Computed values

crystal & symmetry & functional & remark & formation energy per atom [eV per atom] \\
\hline
FePtCdPb & P4mm & SevenNet-l3i5 (machine-learned potential) & - & 0.25 \\
Ge1 O12 Sn1 Ti4 & No. 5 & LDA & doubtful: it includes the strain energy of another functional's geometry & -2.68 \\